DFT results

r2SCAN run on Pb2SnSe2Te [No. 139] (remark: doubtful: it includes the strain energy of another functional's geometry) finished: formation energy = -0.52 eV per atom
PBE run on Zr2NbN3 [No. 164], (10-10)-oriented surface, d_slab = 8.4 Å finished: work function = 3.72 eV
r2SCAN+SOC run on W2MoSi6 [No. 12], (100)-oriented surface, d_slab = 3.9 Å finished: density of states within about 0.2 eV of the Fermi level = 0.777 states/eV per atom
HSE06 run on aluminium arsenide, (10-10) thin film, thickness: approx. 14 Å finished: electron affinity = 3.70 eV